Calculated properties

Within r2SCAN+rVV10, an O atom (bonded to C and Si, and to Zn of the surface) of intact adsorbed Si(OEt)4 on bare amorphous InGaZnO4 (coverage 0.86 per nm²) (remark: one small patch, and a learned potential made the glass; at best metastable, as a reacted form is lower) is found to have a bond length O-C of 1.46 Å, a bond length O-Si of 1.75 Å, a bond length O-Zn (to the surface) of 2.04 Å and a height above the adsorbate-free surface's top heavy atom of 0.3 Å.